Relaxed structures from a DFT study of the reaction O-TiCl3* + H2O → O-TiCl2(OH)* + HCl (co-reactant's ligand exchange; following O-H* + TiCl4 → O-TiCl3* + HCl; the grafted Ti is bonded to two O and one OH of the surface) on hydroxylated monoclinic ZrO2(001), with 7.5 bridging OH per nm²

They can include metastable forms, forms that only their symmetry keeps from distorting, and reference structures, such as a clean host or a free molecule. Many lattices were held, and may come from another functional. Learned potentials proposed many of the starting structures, and made any amorphous part.

A slab (3 Cl, 17 H, 73 O, 1 Ti and 32 Zr atoms), relaxed in r2SCAN+rVV10 with the first 36 atoms held:
126
Lattice="10.2553 0 0 0 10.4642 0 0 0 27.5" pbc="T T F"
H 3.344 1.965 6.001
H 8.471 1.965 6.001
H 3.344 7.197 6
H 8.47 7.197 6.002
O 3.894 1.322 6.456
O 9.021 1.323 6.457
O 3.894 6.554 6.456
O 9.021 6.554 6.456
H 0.603 0.282 6.557
H 5.73 0.278 6.562
H 0.602 5.511 6.561
H 5.73 5.51 6.561
O 4.349 3.903 6.783
O 9.478 3.904 6.783
O 4.349 9.136 6.783
O 9.477 9.136 6.783
O 1.222 0.825 7.076
O 6.349 0.824 7.078
O 1.222 6.057 7.077
O 6.349 6.056 7.077
Zr 3.026 5.014 7.702
Zr 8.153 5.014 7.702
Zr 3.026 10.246 7.702
Zr 8.154 10.246 7.702
Zr 5.121 2.435 7.93
Zr 10.249 2.435 7.93
Zr 5.122 7.667 7.93
Zr 10.249 7.667 7.93
O 1.74 3.493 8.247
O 6.868 3.492 8.246
O 1.74 8.725 8.247
O 6.868 8.724 8.246
O 3.649 1.244 9.036
O 8.777 1.244 9.037
O 3.649 6.476 9.036
O 8.777 6.476 9.036
O 9.197 3.92 9.341
O 9.195 9.143 9.332
O 4.061 3.923 9.355
O 4.071 9.156 9.359
O 0.894 1.604 9.769
O 6 1.629 9.836
O 0.881 6.842 9.827
O 5.993 6.863 9.839
Zr 2.493 2.789 10.239
Zr 7.618 2.812 10.246
Zr 2.498 8.027 10.247
Zr 7.616 8.039 10.241
Zr 9.905 0.228 10.636
Zr 4.776 0.232 10.694
Zr 4.753 5.464 10.692
Zr 9.894 5.456 10.676
O 6.421 4.268 11.025
O 1.308 9.488 11.003
O 6.434 9.497 11.04
O 1.273 4.217 11.056
O 8.336 1.337 11.626
O 3.218 1.357 11.63
O 3.204 6.593 11.631
O 8.325 6.584 11.628
O 8.777 3.9 11.919
O 8.794 9.137 11.928
O 3.641 3.909 11.961
O 3.653 9.154 11.987
O 0.506 1.033 12.38
O 0.417 6.177 12.543
O 5.569 0.969 12.568
O 5.559 6.201 12.562
Zr 2.049 4.949 12.934
Zr 7.238 5.002 12.905
Zr 7.247 10.246 12.923
Zr 2.074 10.251 12.888
Zr 4.344 2.44 13.32
Zr 9.496 2.392 13.255
Zr 4.36 7.66 13.317
Zr 9.441 7.653 13.284
O 5.986 3.623 13.743
O 0.885 8.785 13.689
O 0.832 3.588 13.841
O 5.991 8.839 13.751
O 2.828 1.254 14.227
O 7.935 1.354 14.242
O 2.8 6.495 14.204
O 7.904 6.551 14.228
O 8.378 4.001 14.534
O 8.376 9.246 14.536
O 3.213 3.918 14.578
O 3.204 9.152 14.642
O 0.136 1.38 14.894
O 10.229 6.924 15.219
O 5.117 1.752 15.284
O 5.08 6.966 15.318
Zr 1.642 7.96 15.529
Zr 6.891 2.786 15.614
Zr 6.89 8.018 15.623
Zr 3.942 0.228 15.813
Zr 1.495 2.584 15.769
Zr 3.906 5.372 15.783
Zr 9.01 0.277 16.008
Zr 8.967 5.432 15.964
O 5.649 4.389 16.48
O 0.633 9.559 16.48
O 5.66 9.621 16.493
O 0.595 4.397 16.555
O 2.389 6.399 16.697
O 7.48 6.454 16.742
O 2.599 1.175 16.835
O 7.455 1.226 16.753
H 1.2 10.306 16.769
H 6.265 5.029 16.908
H 6.303 10.253 16.895
O 8.166 3.797 17.083
O 8.182 9.06 17.074
O 10.224 1.752 17.228
O 2.961 3.902 17.214
H 8.801 3.136 17.418
O 3.055 8.914 17.427
H 8.694 8.444 17.612
H 3.514 3.432 17.85
H 3.476 8.139 17.86
Ti 1.55 5.159 17.983
H 2.486 9.299 18.11
H 0.148 1.852 18.173
Cl 10.059 6.642 18.403
Cl 3.276 6.154 19.341
Cl 1.041 3.655 19.611

A slab (3 Cl, 17 H, 73 O, 1 Ti and 32 Zr atoms), relaxed in r2SCAN+rVV10 with the first 36 atoms held:
126
Lattice="10.2553 0 0 0 10.4642 0 0 0 27.5" pbc="T T F"
H 3.344 1.965 6.001
H 8.471 1.965 6.001
H 3.344 7.197 6
H 8.47 7.197 6.002
O 3.894 1.322 6.456
O 9.021 1.323 6.457
O 3.894 6.554 6.456
O 9.021 6.554 6.456
H 0.603 0.282 6.557
H 5.73 0.278 6.562
H 0.602 5.511 6.561
H 5.73 5.51 6.561
O 4.349 3.903 6.783
O 9.478 3.904 6.783
O 4.349 9.136 6.783
O 9.477 9.136 6.783
O 1.222 0.825 7.076
O 6.349 0.824 7.078
O 1.222 6.057 7.077
O 6.349 6.056 7.077
Zr 3.026 5.014 7.702
Zr 8.153 5.014 7.702
Zr 3.026 10.246 7.702
Zr 8.154 10.246 7.702
Zr 5.121 2.435 7.93
Zr 10.249 2.435 7.93
Zr 5.122 7.667 7.93
Zr 10.249 7.667 7.93
O 1.74 3.493 8.247
O 6.868 3.492 8.246
O 1.74 8.725 8.247
O 6.868 8.724 8.246
O 3.649 1.244 9.036
O 8.777 1.244 9.037
O 3.649 6.476 9.036
O 8.777 6.476 9.036
O 9.202 3.921 9.338
O 9.195 9.143 9.33
O 4.057 3.923 9.361
O 4.071 9.155 9.354
O 0.892 1.605 9.771
O 6.002 1.63 9.829
O 0.883 6.844 9.831
O 5.99 6.865 9.838
Zr 2.486 2.793 10.245
Zr 7.621 2.812 10.238
Zr 2.502 8.028 10.247
Zr 7.615 8.037 10.237
Zr 9.901 0.226 10.634
Zr 4.776 0.236 10.69
Zr 4.748 5.466 10.693
Zr 9.907 5.453 10.681
O 6.421 4.273 11.008
O 1.303 9.482 11.004
O 6.433 9.5 11.031
O 1.286 4.228 11.066
O 8.338 1.338 11.62
O 3.212 1.359 11.633
O 8.33 6.582 11.625
O 3.195 6.593 11.655
O 8.781 3.896 11.905
O 8.787 9.134 11.926
O 3.644 3.921 11.983
O 3.651 9.151 11.969
O 0.505 1.025 12.376
O 5.562 6.205 12.547
O 5.566 0.98 12.55
O 0.418 6.173 12.564
Zr 7.233 4.993 12.882
Zr 2.078 10.248 12.873
Zr 7.241 10.25 12.915
Zr 2.071 4.962 12.971
Zr 9.505 2.392 13.245
Zr 4.342 2.45 13.327
Zr 9.423 7.649 13.281
Zr 4.358 7.653 13.317
O 5.997 3.601 13.71
O 0.861 8.794 13.691
O 5.97 8.867 13.75
O 0.868 3.565 13.814
O 2.807 1.272 14.233
O 7.955 1.34 14.226
O 7.878 6.543 14.215
O 2.789 6.513 14.274
O 8.374 3.988 14.502
O 8.37 9.239 14.536
O 3.186 9.169 14.589
O 3.236 3.946 14.656
O 0.148 1.38 14.891
O 5.141 1.698 15.235
O 10.195 6.93 15.23
O 5.08 6.987 15.271
Zr 1.62 7.968 15.497
Zr 6.897 2.752 15.569
Zr 6.88 8.059 15.636
Zr 1.578 2.539 15.704
Zr 3.962 0.191 15.794
Zr 3.938 5.455 15.929
Zr 8.871 5.458 15.922
Zr 9.043 0.272 16.017
O 5.633 4.285 16.41
O 0.456 4.315 16.484
O 0.672 9.55 16.508
O 5.696 9.662 16.506
O 7.477 1.215 16.743
O 7.476 6.519 16.733
O 2.648 1.162 16.83
O 2.221 6.375 16.778
H 1.236 10.291 16.815
H 6.346 10.322 16.862
O 8.1 3.805 17.067
H 6.115 4.748 17.12
O 8.217 9.079 17.084
O 0.011 1.72 17.241
O 2.856 3.888 17.239
O 3.172 8.857 17.28
H 8.742 3.159 17.412
H 3.777 8.124 17.626
H 8.708 8.431 17.605
Ti 1.349 5.095 17.797
H 3.305 3.395 17.937
H 2.654 9.143 18.046
H 0.199 1.727 18.187
Cl 4.626 6.42 18.315
Cl 9.928 6.542 18.455
Cl 1.374 3.969 19.772

A slab (3 Cl, 17 H, 73 O, 1 Ti and 32 Zr atoms), relaxed in r2SCAN+rVV10 with the first 36 atoms held:
126
Lattice="10.2553 0 0 0 10.4642 0 0 0 27.5" pbc="T T F"
H 3.344 1.965 6.001
H 8.471 1.965 6.001
H 3.344 7.197 6
H 8.47 7.197 6.002
O 3.894 1.322 6.456
O 9.021 1.323 6.457
O 3.894 6.554 6.456
O 9.021 6.554 6.456
H 0.603 0.282 6.557
H 5.73 0.278 6.562
H 0.602 5.511 6.561
H 5.73 5.51 6.561
O 4.349 3.903 6.783
O 9.478 3.904 6.783
O 4.349 9.136 6.783
O 9.477 9.136 6.783
O 1.222 0.825 7.076
O 6.349 0.824 7.078
O 1.222 6.057 7.077
O 6.349 6.056 7.077
Zr 3.026 5.014 7.702
Zr 8.153 5.014 7.702
Zr 3.026 10.246 7.702
Zr 8.154 10.246 7.702
Zr 5.121 2.435 7.93
Zr 10.249 2.435 7.93
Zr 5.122 7.667 7.93
Zr 10.249 7.667 7.93
O 1.74 3.493 8.247
O 6.868 3.492 8.246
O 1.74 8.725 8.247
O 6.868 8.724 8.246
O 3.649 1.244 9.036
O 8.777 1.244 9.037
O 3.649 6.476 9.036
O 8.777 6.476 9.036
O 4.066 3.924 9.349
O 9.205 3.925 9.333
O 4.068 9.158 9.346
O 9.2 9.154 9.33
O 0.863 1.643 9.841
O 5.991 1.641 9.839
O 0.865 6.873 9.85
O 5.986 6.873 9.839
Zr 2.494 2.806 10.249
Zr 7.63 2.802 10.235
Zr 2.501 8.034 10.246
Zr 7.623 8.033 10.228
Zr 4.757 0.238 10.68
Zr 9.895 0.217 10.665
Zr 9.908 5.445 10.676
Zr 4.758 5.46 10.685
O 1.332 4.287 11.018
O 6.446 4.288 10.984
O 1.321 9.512 10.996
O 6.433 9.517 10.988
O 8.329 1.34 11.621
O 3.183 1.355 11.639
O 8.336 6.572 11.61
O 3.186 6.583 11.658
O 8.804 3.874 11.904
O 3.657 9.137 11.949
O 8.779 9.117 11.9
O 3.67 3.906 11.962
O 0.412 0.901 12.544
O 5.549 6.174 12.547
O 5.533 0.953 12.555
O 0.403 6.128 12.598
Zr 7.237 4.981 12.868
Zr 2.105 10.24 12.889
Zr 7.209 10.234 12.866
Zr 2.099 4.971 12.95
Zr 9.495 2.408 13.285
Zr 4.351 2.455 13.334
Zr 4.346 7.647 13.302
Zr 9.448 7.648 13.262
O 0.962 3.446 13.661
O 6.042 3.541 13.675
O 0.894 8.771 13.676
O 5.973 8.83 13.688
O 2.806 1.28 14.245
O 7.933 1.283 14.212
O 7.905 6.52 14.18
O 2.759 6.534 14.297
O 8.392 3.967 14.474
O 8.334 9.202 14.474
O 3.266 3.987 14.612
O 3.199 9.185 14.601
O 5.082 6.989 15.211
O 0.007 1.645 15.261
O 5.136 1.734 15.296
O 10.138 7.08 15.271
Zr 1.625 7.965 15.545
Zr 6.938 2.747 15.589
Zr 6.857 7.996 15.605
Zr 1.661 2.726 15.688
Zr 3.917 0.232 15.82
Zr 8.969 0.153 15.859
Zr 3.931 5.51 15.943
Zr 8.938 5.459 15.865
O 0.608 4.539 16.084
O 5.696 4.351 16.339
O 5.675 9.645 16.448
O 0.634 9.662 16.464
O 7.48 6.485 16.682
H 1.252 10.4 16.693
O 2.553 1.183 16.832
O 7.63 1.244 16.766
O 2.218 6.387 16.844
H 6.229 4.901 16.948
O 8.172 3.825 17.028
O 8.176 9.038 17.044
H 6.305 10.197 16.953
O 3.023 3.944 17.172
O 3.122 8.92 17.289
H 8.795 3.269 17.518
H 3.755 8.187 17.632
H 8.616 8.403 17.621
O 0.703 3.003 17.816
Ti 1.335 4.94 17.791
H 3.449 3.46 17.889
H 2.601 9.198 18.056
Cl 4.774 6.65 18.194
Cl 9.811 6.269 18.415
H 1.073 2.486 18.543
Cl 2.084 4.662 19.925

A slab (3 Cl, 17 H, 73 O, 1 Ti and 32 Zr atoms), relaxed in r2SCAN+rVV10 with the first 36 atoms held:
126
Lattice="10.2553 0 0 0 10.4642 0 0 0 27.5" pbc="T T F"
H 3.344 1.965 6.001
H 8.471 1.965 6.001
H 3.344 7.197 6
H 8.47 7.197 6.002
O 3.894 1.322 6.456
O 9.021 1.323 6.457
O 3.894 6.554 6.456
O 9.021 6.554 6.456
H 0.603 0.282 6.557
H 5.73 0.278 6.562
H 0.602 5.511 6.561
H 5.73 5.51 6.561
O 4.349 3.903 6.783
O 9.478 3.904 6.783
O 4.349 9.136 6.783
O 9.477 9.136 6.783
O 1.222 0.825 7.076
O 6.349 0.824 7.078
O 1.222 6.057 7.077
O 6.349 6.056 7.077
Zr 3.026 5.014 7.702
Zr 8.153 5.014 7.702
Zr 3.026 10.246 7.702
Zr 8.154 10.246 7.702
Zr 5.121 2.435 7.93
Zr 10.249 2.435 7.93
Zr 5.122 7.667 7.93
Zr 10.249 7.667 7.93
O 1.74 3.493 8.247
O 6.868 3.492 8.246
O 1.74 8.725 8.247
O 6.868 8.724 8.246
O 3.649 1.244 9.036
O 8.777 1.244 9.037
O 3.649 6.476 9.036
O 8.777 6.476 9.036
O 4.068 3.926 9.348
O 9.203 3.927 9.334
O 4.071 9.158 9.333
O 9.2 9.154 9.331
O 0.863 1.641 9.845
O 5.988 1.647 9.842
O 0.863 6.872 9.847
O 5.98 6.878 9.855
Zr 2.498 2.803 10.248
Zr 7.628 2.804 10.235
Zr 2.503 8.031 10.238
Zr 7.628 8.029 10.234
Zr 4.762 0.227 10.671
Zr 9.89 0.217 10.668
Zr 4.758 5.454 10.69
Zr 9.9 5.451 10.676
O 1.328 4.289 11.006
O 6.452 4.297 10.983
O 1.312 9.504 10.996
O 6.445 9.522 10.98
O 3.184 1.34 11.639
O 8.319 1.338 11.621
O 8.327 6.567 11.623
O 3.183 6.575 11.652
O 8.802 3.874 11.904
O 3.662 9.118 11.906
O 8.785 9.11 11.907
O 3.664 3.884 11.952
O 0.398 0.906 12.553
O 5.525 0.924 12.555
O 0.405 6.139 12.591
O 5.525 6.147 12.586
Zr 2.092 4.968 12.92
Zr 7.236 4.987 12.874
Zr 2.103 10.24 12.87
Zr 7.22 10.233 12.861
Zr 4.351 2.418 13.337
Zr 9.489 2.422 13.288
Zr 4.333 7.663 13.297
Zr 9.467 7.652 13.295
O 0.95 3.462 13.654
O 6.042 3.516 13.652
O 0.877 8.796 13.706
O 5.988 8.797 13.671
O 7.924 1.294 14.209
O 7.899 6.537 14.205
O 2.768 1.284 14.254
O 2.755 6.524 14.284
O 8.38 3.995 14.478
O 3.202 9.209 14.477
O 8.328 9.22 14.476
O 3.263 3.979 14.58
O 5.127 1.717 15.293
O 10.227 1.699 15.287
O 5.034 7.037 15.298
O 10.154 7.073 15.309
Zr 6.909 2.74 15.576
Zr 1.684 8.014 15.567
Zr 6.84 8.024 15.594
Zr 1.658 2.715 15.679
Zr 3.853 0.189 15.851
Zr 8.954 0.171 15.857
Zr 3.912 5.464 15.855
Zr 8.914 5.49 15.882
O 0.607 4.566 16.102
O 5.695 4.397 16.293
O 0.557 9.662 16.439
O 5.667 9.662 16.452
O 7.397 6.48 16.702
O 7.603 1.245 16.769
O 2.621 1.33 16.844
H 6.285 5.018 16.781
O 2.324 6.378 16.879
H 6.301 10.271 16.887
O 8.156 3.833 17.017
O 2.995 8.989 17.003
O 8.145 9.039 17.041
H 1.173 10.185 16.982
O 3.049 3.981 17.175
H 8.743 3.278 17.548
H 3.497 8.433 17.612
H 8.652 8.41 17.567
H 3.436 3.283 17.717
Ti 1.351 4.967 17.748
O 0.763 3.061 17.902
Cl 9.813 6.253 18.425
H 1.179 2.531 18.595
Cl 4.901 6.471 18.587
H 3.842 5.92 19.211
Cl 2.289 4.962 19.935

A slab (3 Cl, 17 H, 73 O, 1 Ti and 32 Zr atoms), relaxed in r2SCAN+rVV10 with the first 36 atoms held:
126
Lattice="10.2553 0 0 0 10.4642 0 0 0 27.5" pbc="T T F"
H 3.344 1.965 6.001
H 8.471 1.965 6.001
H 3.344 7.197 6
H 8.47 7.197 6.002
O 3.894 1.322 6.456
O 9.021 1.323 6.457
O 3.894 6.554 6.456
O 9.021 6.554 6.456
H 0.603 0.282 6.557
H 5.73 0.278 6.562
H 0.602 5.511 6.561
H 5.73 5.51 6.561
O 4.349 3.903 6.783
O 9.478 3.904 6.783
O 4.349 9.136 6.783
O 9.477 9.136 6.783
O 1.222 0.825 7.076
O 6.349 0.824 7.078
O 1.222 6.057 7.077
O 6.349 6.056 7.077
Zr 3.026 5.014 7.702
Zr 8.153 5.014 7.702
Zr 3.026 10.246 7.702
Zr 8.154 10.246 7.702
Zr 5.121 2.435 7.93
Zr 10.249 2.435 7.93
Zr 5.122 7.667 7.93
Zr 10.249 7.667 7.93
O 1.74 3.493 8.247
O 6.868 3.492 8.246
O 1.74 8.725 8.247
O 6.868 8.724 8.246
O 3.649 1.244 9.036
O 8.777 1.244 9.037
O 3.649 6.476 9.036
O 8.777 6.476 9.036
O 4.068 3.924 9.349
O 9.201 3.925 9.341
O 4.07 9.156 9.331
O 9.199 9.155 9.332
O 0.864 1.638 9.84
O 5.991 1.644 9.835
O 0.865 6.868 9.842
O 5.987 6.873 9.846
Zr 2.496 2.802 10.247
Zr 7.626 2.803 10.238
Zr 2.501 8.032 10.235
Zr 7.63 8.028 10.236
Zr 4.762 0.226 10.667
Zr 9.886 0.221 10.669
Zr 4.767 5.454 10.685
Zr 9.902 5.451 10.681
O 1.326 4.284 11.012
O 6.452 4.29 10.991
O 1.304 9.502 10.998
O 6.443 9.516 10.98
O 3.188 1.339 11.63
O 8.319 1.34 11.623
O 3.186 6.573 11.648
O 8.326 6.565 11.634
O 8.799 3.88 11.927
O 3.655 9.119 11.901
O 8.785 9.106 11.909
O 3.666 3.886 11.957
O 0.404 0.928 12.549
O 5.535 0.933 12.541
O 0.419 6.156 12.574
O 5.535 6.156 12.567
Zr 2.109 4.988 12.916
Zr 7.233 4.987 12.892
Zr 2.094 10.235 12.865
Zr 7.223 10.229 12.859
Zr 4.361 2.413 13.327
Zr 9.483 2.424 13.303
Zr 9.456 7.634 13.305
Zr 4.332 7.656 13.291
O 0.927 3.516 13.678
O 6.045 3.517 13.66
O 0.849 8.805 13.716
O 5.981 8.807 13.671
O 2.767 1.294 14.223
O 7.925 1.29 14.21
O 7.888 6.531 14.233
O 2.751 6.535 14.282
O 8.372 3.993 14.525
O 3.187 9.213 14.469
O 8.325 9.215 14.478
O 3.256 3.99 14.598
O 5.045 7.003 15.24
O 5.122 1.688 15.273
O 10.232 1.714 15.292
O 10.16 7.002 15.296
Zr 6.892 2.723 15.586
Zr 1.692 2.752 15.608
Zr 1.66 8.015 15.567
Zr 6.829 8.024 15.581
Zr 3.823 0.19 15.847
Zr 8.956 0.179 15.858
Zr 3.884 5.502 15.911
Zr 8.89 5.471 15.95
O 5.611 4.313 16.315
O 0.52 4.42 16.342
O 5.639 9.641 16.45
O 0.541 9.654 16.443
O 7.333 6.469 16.736
O 7.595 1.237 16.769
O 2.555 1.34 16.791
H 6.227 4.871 16.83
O 2.249 6.384 16.842
H 6.274 10.24 16.895
O 2.985 8.987 16.997
O 8.13 9.032 17.025
H 1.142 10.176 17.005
O 8.055 3.846 17.075
O 2.892 3.937 17.209
H 3.52 8.409 17.555
H 8.65 8.429 17.571
H 8.587 3.329 17.698
H 3.294 3.283 17.797
Ti 1.333 5.048 17.914
O 4.723 6.444 17.886
H 5.687 6.45 18.026
Cl 9.794 6.432 18.421
H 4.242 6.189 18.711
Cl 0.496 3.119 18.956
Cl 2.611 5.563 19.829

A slab (3 Cl, 17 H, 73 O, 1 Ti and 32 Zr atoms), relaxed in r2SCAN+rVV10 with the first 36 atoms held:
126
Lattice="10.2553 0 0 0 10.4642 0 0 0 27.5" pbc="T T F"
H 3.344 1.965 6.001
H 8.471 1.965 6.001
H 3.344 7.197 6
H 8.47 7.197 6.002
O 3.894 1.322 6.456
O 9.021 1.323 6.457
O 3.894 6.554 6.456
O 9.021 6.554 6.456
H 0.603 0.282 6.557
H 5.73 0.278 6.562
H 0.602 5.511 6.561
H 5.73 5.51 6.561
O 4.349 3.903 6.783
O 9.478 3.904 6.783
O 4.349 9.136 6.783
O 9.477 9.136 6.783
O 1.222 0.825 7.076
O 6.349 0.824 7.078
O 1.222 6.057 7.077
O 6.349 6.056 7.077
Zr 3.026 5.014 7.702
Zr 8.153 5.014 7.702
Zr 3.026 10.246 7.702
Zr 8.154 10.246 7.702
Zr 5.121 2.435 7.93
Zr 10.249 2.435 7.93
Zr 5.122 7.667 7.93
Zr 10.249 7.667 7.93
O 1.74 3.493 8.247
O 6.868 3.492 8.246
O 1.74 8.725 8.247
O 6.868 8.724 8.246
O 3.649 1.244 9.036
O 8.777 1.244 9.037
O 3.649 6.476 9.036
O 8.777 6.476 9.036
O 4.072 3.924 9.342
O 9.196 3.923 9.339
O 4.075 9.157 9.333
O 9.197 9.157 9.338
O 0.861 1.642 9.845
O 5.991 1.643 9.843
O 0.863 6.871 9.836
O 5.987 6.873 9.849
Zr 2.503 2.795 10.24
Zr 7.626 2.804 10.244
Zr 2.501 8.032 10.232
Zr 7.626 8.036 10.241
Zr 4.772 0.221 10.675
Zr 9.885 0.225 10.677
Zr 4.767 5.451 10.682
Zr 9.891 5.455 10.67
O 1.318 4.282 10.988
O 6.447 4.283 11.004
O 1.316 9.521 10.982
O 6.449 9.517 11
O 3.196 1.333 11.63
O 8.313 1.341 11.64
O 3.194 6.573 11.627
O 8.318 6.57 11.63
O 3.658 3.876 11.936
O 8.792 3.881 11.931
O 3.665 9.115 11.903
O 8.789 9.116 11.924
O 0.413 6.159 12.539
O 0.397 0.926 12.565
O 5.539 0.923 12.569
O 5.53 6.151 12.579
Zr 2.086 4.986 12.869
Zr 7.236 4.996 12.901
Zr 2.093 10.232 12.86
Zr 7.243 10.231 12.899
Zr 4.354 2.405 13.322
Zr 9.461 2.422 13.321
Zr 9.457 7.637 13.302
Zr 4.355 7.669 13.285
O 0.892 3.54 13.682
O 6.005 3.562 13.7
O 0.896 8.755 13.655
O 6.022 8.776 13.677
O 2.747 1.29 14.223
O 7.9 1.312 14.249
O 2.787 6.513 14.221
O 7.902 6.541 14.226
O 3.229 3.968 14.541
O 8.355 4.005 14.53
O 3.213 9.214 14.472
O 8.361 9.233 14.531
O 10.237 6.933 15.235
O 5.051 1.761 15.306
O 10.195 1.751 15.315
O 5.04 7.012 15.314
Zr 1.707 7.998 15.512
Zr 1.67 2.764 15.608
Zr 6.847 2.765 15.62
Zr 6.843 8.03 15.616
Zr 3.897 5.426 15.794
Zr 3.776 0.219 15.863
Zr 8.959 5.461 15.938
Zr 8.927 0.238 15.958
O 0.53 9.584 16.26
O 0.593 4.424 16.419
O 5.64 4.435 16.425
O 5.6 9.669 16.405
O 7.425 6.465 16.717
O 7.396 1.228 16.773
O 2.508 1.378 16.806
H 6.287 5.096 16.788
O 2.405 6.408 16.802
H 6.231 10.332 16.778
O 8.14 3.814 17.044
O 2.913 9.033 17.017
H 0.983 9.937 17.042
O 8.073 9.061 17.093
O 2.955 3.942 17.17
H 8.615 8.437 17.593
H 3.367 8.493 17.671
H 3.411 3.326 17.757
H 8.527 3.413 17.828
Ti 1.485 5.145 17.94
O 9.717 0.703 18.118
H 10.227 1.509 18.367
Cl 9.942 6.55 18.378
H 8.92 0.723 18.664
Cl 0.628 3.309 19.205
Cl 2.846 5.711 19.688

A slab (3 Cl, 17 H, 73 O, 1 Ti and 32 Zr atoms), relaxed in r2SCAN+rVV10 with the first 36 atoms held:
126
Lattice="10.2553 0 0 0 10.4642 0 0 0 27.5" pbc="T T F"
H 3.344 1.965 6.001
H 8.471 1.965 6.001
H 3.344 7.197 6
H 8.47 7.197 6.002
O 3.894 1.322 6.456
O 9.021 1.323 6.457
O 3.894 6.554 6.456
O 9.021 6.554 6.456
H 0.603 0.282 6.557
H 5.73 0.278 6.562
H 0.602 5.511 6.561
H 5.73 5.51 6.561
O 4.349 3.903 6.783
O 9.478 3.904 6.783
O 4.349 9.136 6.783
O 9.477 9.136 6.783
O 1.222 0.825 7.076
O 6.349 0.824 7.078
O 1.222 6.057 7.077
O 6.349 6.056 7.077
Zr 3.026 5.014 7.702
Zr 8.153 5.014 7.702
Zr 3.026 10.246 7.702
Zr 8.154 10.246 7.702
Zr 5.121 2.435 7.93
Zr 10.249 2.435 7.93
Zr 5.122 7.667 7.93
Zr 10.249 7.667 7.93
O 1.74 3.493 8.247
O 6.868 3.492 8.246
O 1.74 8.725 8.247
O 6.868 8.724 8.246
O 3.649 1.244 9.036
O 8.777 1.244 9.037
O 3.649 6.476 9.036
O 8.777 6.476 9.036
O 4.072 3.924 9.342
O 9.196 3.923 9.341
O 4.074 9.157 9.333
O 9.197 9.157 9.338
O 0.861 1.641 9.843
O 5.99 1.643 9.844
O 0.863 6.87 9.836
O 5.987 6.874 9.849
Zr 2.501 2.797 10.239
Zr 7.625 2.805 10.245
Zr 2.501 8.032 10.232
Zr 7.625 8.037 10.242
Zr 4.771 0.221 10.675
Zr 9.885 0.225 10.675
Zr 4.767 5.451 10.682
Zr 9.889 5.457 10.671
O 1.316 4.282 10.989
O 6.447 4.284 11.005
O 1.314 9.519 10.983
O 6.449 9.519 10.999
O 3.194 1.335 11.63
O 8.312 1.341 11.64
O 3.195 6.574 11.626
O 8.315 6.571 11.631
O 3.656 3.879 11.934
O 8.791 3.883 11.936
O 3.664 9.116 11.904
O 8.789 9.117 11.924
O 0.411 6.163 12.541
O 0.399 0.929 12.559
O 5.536 0.922 12.571
O 5.531 6.151 12.578
Zr 2.083 4.988 12.869
Zr 7.237 4.997 12.904
Zr 2.091 10.232 12.86
Zr 7.241 10.232 12.898
Zr 4.348 2.406 13.319
Zr 9.463 2.418 13.322
Zr 9.455 7.642 13.304
Zr 4.355 7.668 13.285
O 0.888 3.544 13.682
O 6.007 3.559 13.696
O 0.89 8.763 13.661
O 6.025 8.772 13.674
O 2.744 1.289 14.221
O 2.783 6.518 14.217
O 7.904 6.539 14.228
O 7.895 1.314 14.25
O 3.225 3.969 14.537
O 8.362 3.998 14.546
O 3.211 9.214 14.473
O 8.359 9.236 14.53
O 10.228 6.945 15.244
O 10.198 1.741 15.302
O 5.039 1.769 15.303
O 5.041 7.009 15.31
Zr 1.699 8.004 15.52
Zr 1.668 2.763 15.606
Zr 6.833 2.767 15.613
Zr 6.842 8.028 15.614
Zr 3.885 5.433 15.792
Zr 3.776 0.217 15.861
Zr 8.964 5.46 15.939
Zr 8.919 0.242 15.961
O 0.521 9.591 16.285
O 0.599 4.418 16.425
O 5.631 4.44 16.425
O 5.601 9.671 16.39
H 6.286 5.134 16.717
O 7.414 6.447 16.717
H 6.234 10.347 16.746
O 7.358 1.211 16.764
O 2.504 1.375 16.805
O 2.387 6.407 16.787
O 8.151 3.787 17.028
O 2.916 9.033 17.015
H 1.003 9.971 17.037
O 8.073 9.052 17.083
O 2.967 3.946 17.167
H 8.604 8.452 17.621
H 3.34 8.497 17.693
H 3.424 3.326 17.75
H 8.056 3.752 17.984
Ti 1.493 5.13 17.952
O 9.647 0.797 18.107
H 10.214 1.571 18.331
Cl 9.908 6.488 18.394
H 8.794 0.984 18.525
Cl 0.777 3.305 19.254
Cl 2.885 5.822 19.643
